Compound & Theory & net magnetization [μ_B/atom] \\
\hline
delafossite CuTaN$_{2}$ & r2SCAN+rVV10 & 0.00 \\